1. Fm-3m cadmium oxide (100)/P212121 barium germanate (001) heterojunction: r2SCAN+rVV10 with HSE06 band edges valence offset (film less substrate) 2.08 eV, conduction offset (film less substrate) -2.54 eV
2. magnesium/silicon(001): r2SCAN meta-GGA interface energy 0.758 J/m²
3. P63/mmc WSe2(0001) on F-43m BN(110): r2SCAN+rVV10 work of separation 0.341 J/m², shortest distance across 3.27 Å, interface dipole 0.0914 eV
4. trigonal tellurium trioxide (TeO3) in #163: HSE06 hybrid DFT complexity factor of the electrons in HSE06 1, electron mass in HSE06, in the lightest direction 0.30 mₑ, electron mass in HSE06, in the heaviest direction 0.35 mₑ, least vertical distance from the electrons' band to the next, near its edge, in HSE06 2.63 eV, assured complexity factor of the electrons in HSE06 1, assured density-of-states mass of the electrons in HSE06 0.33 mₑ
5. hexagonal Hf-Al compound Hf5Al4 in #193: r2SCAN meta-GGA formation energy -0.37 eV per atom
6. R-3m KNdS2(10-14) on top of Imma zinc orthostannate (001) [spinel (100)]: r2SCAN+rVV10 work of separation 1.30 J/m², shortest distance across 2.20 Å, interface dipole 0.0250 eV
7. Pmmn Cu3Al(001) on top of Fm-3m barium telluride (100): r2SCAN+rVV10 shortest distance across 2.77 Å, interface dipole 1.55 eV
8. P-3m1 zirconium disulfide (0001) on top of Cmcm indium vanadate (010): r2SCAN+rVV10 work of separation 0.392 J/m², shortest distance across 2.12 Å, interface dipole -0.363 eV
9. cobalt disilicide/silicon(110): r2SCAN with HSE06 band edges electron barrier 0.546 eV, hole barrier 0.573 eV [expt.: CoSi2 on Si: Schottky barrier for electrons 0.65 eV (film, (111) face, n-type, epitaxial single-crystal CoSi2, I-V), Schottky barrier for holes 0.44 eV (single crystal, film, (111) face, p-type, epitaxial type B, tentatively 8-fold interface)]
10. P-3m1 CaO2H2(0001) on top of P-3m1 lanthanum oxide (0001): r2SCAN+rVV10 work of separation 0.691 J/m², shortest distance across 1.65 Å, interface dipole -1.32 eV
11. AlAs0.25Sb0.75/Hg0.25Zn0.75Te on GaAs0.125Sb0.875(110): HSE06 with spin–orbit coupling hole barrier from the first layer into the second -0.00933 eV, theoretical first layer's gap 1.48 eV, theoretical second layer's gap 1.28 eV
12. I4/mmm In(110) on Fd-3m C(100), fit 3: r2SCAN+rVV10 shortest distance across 2.21 Å
13. monolayer WSSe (Se side down) on TiSe2: r2SCAN+rVV10 with HSE06 band edges (remark: this method failed a lab check: a barrier's change between two contacts, against spectra) electron barrier 1.92 eV, hole barrier 0.0134 eV
14. hexagonal molybdenum nickel phosphide Mo2Ni3P in #194, partner: Zn(0001): a learned potential, on a structure that it relaxed and DFT didn't work of adhesion to Zn(0001) by a learned potential, on a structure that it relaxed and DFT didn't 3.27 J/m²
15. P6/mmm LaZn5(10-10) on top of P-4m2 Ga2AsP(001) [zincblende (100)]: r2SCAN+rVV10 (remark: this method failed a lab check: work of separation) work of separation 1.90 J/m²
16. amorphous TiO1.22N0.52 gate dielectric on 4H-SiC: dielectric-dependent PBE0 (remark: a learned potential made the glass) theoretical insulator gap 3.08 eV
17. bilayer with HfSSe on top of Mo0.5W0.5Te2: r2SCAN+rVV10 with HSE06 band edges (remark: unreliable, as it has next to no gap; this method failed a lab check: barrier for holes) hole barrier from the lower sheet into the upper 1.18 eV
18. Fm-3m iridium(110) on top of Im-3m molybdenum(110): r2SCAN+rVV10 work of separation 5.95 J/m², shortest distance across 2.52 Å, contact potential 0.350 eV
19. P63/mmc indium monoselenide (0001) on top of P63/mmc manganese telluride (0001): r2SCAN+rVV10 work of separation 0.182 J/m², shortest distance across 4.00 Å, interface dipole 0.118 eV
20. Fd-3m carbon(110)/I4/mmm bismuth oxyselenide (112) heterojunction: r2SCAN+rVV10 with HSE06 band edges valence offset (film less substrate) -0.839 eV, conduction offset (film less substrate) 3.52 eV
21. hexagonal Ti-Cu-Sn compound Ti5CuSn3 in #193: r2SCAN+rVV10 largest atomic moment 0.63 μB, magnetisation 0.17 T, size of the spin polarisation at Fermi level 9 %, lead of parallel spins over the best other order 6 meV per magnetic atom
22. tetragonal Mn-Fe-Co-Ni compound Mn3Fe3Co2Ni4 in #123: r2SCAN meta-GGA volume 11.9 Å³ per atom
23. C49-TiSi2/indium phosphide (110): r2SCAN with HSE06 band edges (remark: this method failed a lab check: a barrier's change between two contacts on one III–V crystal; this method failed a lab check: a barrier's change between two nitrides or other such compounds on Si or Ge) electron barrier 0.425 eV, hole barrier 0.911 eV
24. Fm-3m BaS(100) on P21/c TaON(11-1): r2SCAN+rVV10 with HSE06 band edges valence offset (film less substrate) 0.648 eV, conduction offset (film less substrate) 0.636 eV
25. Fm-3m sodium chloride (100)/P4/nmm thulium oxyiodide (001) heterojunction: r2SCAN+rVV10 with HSE06 band edges (remark: 4f levels left out) valence offset (film less substrate) -0.953 eV, conduction offset (film less substrate) 1.72 eV
26. R-3m HgIn(10-14)/Pmc21 AlGaN2(010) [wurtzite (10-10)] Schottky contact: r2SCAN+rVV10 with HSE06 band edges (remark: this method failed a lab check: a barrier's change between two metals on one substrate) electron barrier 2.08 eV, hole barrier 2.31 eV
27. rock-salt ScSb in Fm-3m: r2SCAN meta-GGA density 5.44 g/cm³, cohesive energy 4.41 eV/atom, states at Fermi level 0.144 per eV per atom [expt.: cohesive energy 774 kJ/mol (heats of formation)]
28. Pm-3m Na3OCl(100) on I4/mmm Ca4P2O(001): r2SCAN+rVV10 with HSE06 band edges valence offset (film less substrate) -1.84 eV, conduction offset (film less substrate) -0.211 eV
29. lead titanate/strontium stannate heterojunction on PrScO3(001): a dielectric-dependent hybrid with spin–orbit coupling (remark: this method failed a lab check: barrier for electrons) electron barrier from the first layer into the second 0.247 eV
30. amorphous hafnium oxide/Pt3Ni interface: r2SCAN meta-GGA (remark: a learned potential made the glass; this method failed a lab check: effective work function on HfO₂) effective work function 4.97 eV
31. Fm-3m potassium chloride (100) on top of P4/nmm Ba2OTe(001): r2SCAN+rVV10 work of separation 0.231 J/m², shortest distance across 3.38 Å, interface dipole -0.156 eV
32. Pt(001) on CaTiO3(100) (orthorhombic perovskite structure): r2SCAN+rVV10 with HSE06 band edges electron barrier 0.728 eV